First-principles data

At the HSE06 hybrid DFT level, the Si hop via Si0–Si2+–O at the (001) Si/SiO<sub>2</sub> interface (model A, entry 22, d_Si–Si = 2.38 Å, θ_Si–O–Si = 139°) shows a defect formation energy relative to the atom in c-Si of 3.93 eV.
At the r2SCAN (our DFT code, on a learned potential's structure, mesh ang: 32) level, a (10-15) grain boundary in ruthenium with sulfur occupying interstitial position 2 shows a segregation energy normalized by the number of defects of -2.02 eV.
At the the mean of r2SCAN and BEEF-vdW level, oxygen on a monolayer of Tc on Pt(111) at +2.4% strain shows an adsorption energy ΔE_O at θ = 1/4 ML of -4.02 eV, a differential O adsorption energy from 1/4 to 1/2 ML of -3.51 eV, a ΔE<sub>ads</sub>(O, 1/2 → 1 ML) of -3.08 eV, a Φ(1/4 ML) − Φ(clean) of -0.10 eV, a ν<sub>⊥</sub>(O) at 1/4 ML of 437 cm^-1 and an energy cost of switching the first and second atomic layers with O on the surface of 0.58 eV/atom.
According to r2SCAN meta-GGA, substitutional As on Si site 2 (1 Ti and 4 Si neighbours) in plane 1 of the a-Ti<sub>0.50</sub>Si<sub>0.50</sub>/Si contact (wide sample 9) has an excess volume introduced by the dopant of -0.961 Å^3, an energy left over after taking out the dopant atom of 0.00083 eV and an unrecovered volume change after removing the dopant (magnitude) of 0.027 Å^3.
At the HSE06 (VASP) level, O<sub>2</sub> on pristine Ti(0001) shows an activation barrier for dissociation of O<sub>2</sub> of 0.00 eV, a dissociative ΔE<sub>ads</sub> of O<sub>2</sub> of -12.84 eV and a φ of the starting surface before O<sub>2</sub> is added of 4.65 eV.
According to r2SCAN (VASP, relaxed, k points: 4), the B-on-Si defect in atomic layer 2 (site 2, next to 4 Si atoms) of the Si/amorphous Ni<sub>0.50</sub>Si<sub>0.50</sub> junction, sample 3 has a segregation energy relative to the bulk of -0.16 eV, a change in electron Schottky barrier height of 0.258 eV and an excess volume introduced by the dopant of -13.6 Å^3.
According to HSE06 hybrid DFT, the sulfur migration pathway from O via Si⁴⁺ to O-site S around site 79 in amorphous SiO<sub>2</sub> (model A, Si–O–Si angles of 137° and 138°) has a defect formation energy relative to the atom in c-Si of 0.79 eV, an energy difference for the hop (final minus initial) of -1.61 eV and an energy barrier for the hop of 1.11 eV.
According to PET-MAD (a learned potential, unrelaxed), P_Ge on the film side of the a-Ti<sub>0.33</sub>(Si,Ge)0.67/Si<sub>0.5</sub>Ge<sub>0.5</sub> interface (site 3, coordinated by 4 Ti and 2 Si, sample 3) has a segregation energy relative to the bulk of -0.64 eV.
At the BEEF-vdW (VASP, free layers: 2, k points: 12, layers: 4) level, a +0.5%-strained silver (111) surface with adsorbed O atoms shows an adsorption energy ΔE_O at θ = 1/4 ML of -0.27 eV and a Φ(1/4 ML) − Φ(clean) of 1.24 eV.
At the r2SCAN (our DFT code, on a learned potential's structure, mesh ang: 22) level, the Σ19(331) coincidence site lattice (CSL) boundary of Cu shows an E<sub>GB</sub> of 0.907 J m-2.
According to PET-MAD (a learned potential), P migration along the Si³⁺–O–Si⁴⁺ bridge at the Si(110)/SiO<sub>2</sub> interface (model B, across site 26, ∠Si–O–Si = 138°) has a defect formation energy relative to the atom in c-Si of 4.21 eV.
At the r2SCAN (VASP, on a learned potential's structure, cutoff ev: 450, mesh ang: 32) level, a Σ5 twist (100) grain boundary in Cu with S in hole 3 and its tight atom taken out shows a segregation energy normalized by the number of defects of -1.09 eV.
At the PET-MAD (a learned potential) level, a Σ3(111) grain boundary in Mo with C in hole 1, in a 2-fold cell shows a segregation energy normalized by the number of defects of -1.62 eV and a grain boundary expansion of 0.297 Å.
According to r2SCAN (VASP, relaxed, k points: 3), substitutional B on Ge site 3 (4 Ti and 3 Si neighbors) in the amorphous Ti<sub>0.50</sub>(Si,Ge)0.50 contact film on Si<sub>0.5</sub>Ge<sub>0.5</sub> (wide sample 3) has a segregation energy relative to the bulk of -0.94 eV, a change in electron Schottky barrier height of -0.079 eV and an excess volume introduced by the dopant of -18.8 Å^3.
According to HSE06 hybrid DFT, Si(110)–SiO<sub>2</sub> interface model D with Ge migrating via Si³⁺–O–Si⁴⁺ (crossing no. 28, θ(Si–O–Si) = 158°) has a defect formation energy relative to the atom in c-Si of 4.39 eV, an energy difference for the hop (final minus initial) of -0.170 eV and an energy barrier for the hop of 0.34 eV.
At the the mean of r2SCAN and BEEF-vdW level, O<sub>2</sub> on pristine W(110) shows an activation barrier for dissociation of O<sub>2</sub> of 0.00 eV, a dissociative ΔE<sub>ads</sub> of O<sub>2</sub> of -8.16 eV and a φ of the starting surface before O<sub>2</sub> is added of 4.94 eV.
At the r2SCAN meta-GGA level, P for Si in the film (site 13, with 6 Ti and 2 Si as neighbours) at a contact of amorphous Ti0.50Si0.50 on Si, sample 6 shows an excess volume introduced by the dopant of -0.257 Å^3, an energy left over after taking out the dopant atom of 0.0012 eV and an unrecovered volume change after removing the dopant (magnitude) of 0.12 Å^3.
At the r2SCAN meta-GGA level, the Σ11(332) tungsten grain boundary co-doped with boron and nitrogen at interstitial positions 2 and 3 respectively and with silicon substituting on its largest-volume host site shows a grain boundary expansion of 1.19 Å and a specific grain boundary resistance of 2.144 fΩ m².
According to r2SCAN (VASP, relaxed, k points: 3, spin orbit: False), Sb for Si in plane 4 (site 6, with 4 Si as neighbours) at a contact of amorphous Ti0.50Si0.50 on Si, wide sample 6 has a segregation energy relative to the bulk of -0.49 eV, a change in electron Schottky barrier height of -0.381 eV and an excess volume introduced by the dopant of 6.99 Å^3.
According to the mean of r2SCAN and BEEF-vdW, O<sub>2</sub>/Rh(111) (strain ε = -2%, θ<sub>O</sub> = 1/2 ML) has an activation barrier for dissociation of O<sub>2</sub> of 0.71 eV, a dissociative ΔE<sub>ads</sub> of O<sub>2</sub> of -0.96 eV and a φ of the starting surface before O<sub>2</sub> is added of 6.48 eV.
At the HSE06 + spin-orbit coupling level, substitutional Sb on Ge site 2 of plane 3, with 3 Ge and 1 Si nearest neighbors, in sample 3 of an amorphous Ni<sub>0.50</sub>(Si,Ge)0.50 contact to Si<sub>0.5</sub>Ge<sub>0.5</sub> shows a segregation energy relative to the bulk of -0.88 eV and a change in electron Schottky barrier height of -0.438 eV.
According to r2SCAN (our DFT code, on a learned potential's structure, grain ang: 18, mesh ang: 32), a Σ3 (112) twin boundary in molybdenum has an E<sub>GB</sub> of 0.73 J m-2.
At the a tunnelling model on HSE06 + spin-orbit coupling level, the Ga dopant occupying Si site 2 in layer 2 of an amorphous Ni<sub>0.50</sub>(Si,Ge)0.50 contact to Si<sub>0.5</sub>Ge<sub>0.5</sub> (2 Ge and 2 Si nearest neighbors, sample 1) shows a log10 of the specific contact resistivity in Ω·cm² of -9.17.
According to r2SCAN meta-GGA, a Σ5(310) grain boundary in Ir with S at interstitial site 1 and substitutional N at the loose site (2-fold supercell) has a segregation energy normalized by the number of defects of -1.49 eV and a grain boundary expansion of 0.874 Å.
At the PET-MAD (a learned potential) level, boron diffusing along the Si²⁺–O–Si⁴⁺ bridge (across site 22, ∠Si–O–Si = 151°) in Si(001)/SiO<sub>2</sub> interface model B with net charge +1 shows an energy barrier for the hop of 1.22 eV.
At the the mean of r2SCAN and BEEF-vdW level, O adsorbed on monolayer Cu on Ru(0001) shows an adsorption energy ΔE_O at θ = 1/4 ML of -1.93 eV, a differential O adsorption energy from 1/4 to 1/2 ML of -0.78 eV, a ΔE<sub>ads</sub>(O, 1/2 → 1 ML) of 0.74 eV, a Φ(1/4 ML) − Φ(clean) of 0.88 eV, a ν<sub>⊥</sub>(O) at 1/4 ML of 407 cm^-1 and an energy cost of switching the first and second atomic layers with O on the surface of 0.17 eV/atom.
At the CCSD(T) (Psi4, basis: cc-pV(T+d)Z) level, the insertion of SiH(CH3) into H3C-GeH3 shows an E(products) − E(reactants) of -244.55 kJ/mol.
At the the mean of r2SCAN and BEEF-vdW level, O<sub>2</sub> on 1/2 ML O/Nb(110) shows an activation barrier for dissociation of O<sub>2</sub> of 0.00 eV, a dissociative ΔE<sub>ads</sub> of O<sub>2</sub> of -8.25 eV and a φ of the starting surface before O<sub>2</sub> is added of 5.01 eV.
At the the mean of r2SCAN and BEEF-vdW level, oxygen on a monolayer of Rh on Os(0001) at +3% strain shows an adsorption energy ΔE_O at θ = 1/4 ML of -1.88 eV, a differential O adsorption energy from 1/4 to 1/2 ML of -1.43 eV, a ΔE<sub>ads</sub>(O, 1/2 → 1 ML) of -1.00 eV, a Φ(1/4 ML) − Φ(clean) of 0.43 eV, a ν<sub>⊥</sub>(O) at 1/4 ML of 409 cm^-1 and an energy cost of switching the first and second atomic layers with O on the surface of 0.15 eV/atom.
According to r2SCAN (VASP, relaxed), Sb for Si in plane 1 (site 1, with 3 Ti, 2 Ge and 1 Si as neighbours) at a contact of amorphous Ti0.62(Si,Ge)0.38 on Si0.5Ge0.5, sample 3 has a segregation energy relative to the bulk of -1.38 eV, a change in electron Schottky barrier height of 0.033 eV and an excess volume introduced by the dopant of 6.94 Å^3.
At the the mean of r2SCAN and BEEF-vdW level, the oxygen left on a one-atom-thick palladium overlayer on the (111) face of gold by an exposure of 100 L to O<sub>2</sub> at 300 K shows a differential E<sub>ads</sub>(O) at final coverage of -1.25 eV and a ⟨E<sub>ads</sub>(O)⟩ of -1.33 eV.
According to r2SCAN meta-GGA, the Cu Σ5(100) twist boundary with O_i at interstitial site 2 and S_Cu at the tight site has a segregation energy normalized by the number of defects of -0.24 eV, an E<sub>GB</sub> of 0.59 J m-2, a grain boundary expansion of 1.03 Å and a specific grain boundary resistance of 1.060 fΩ m².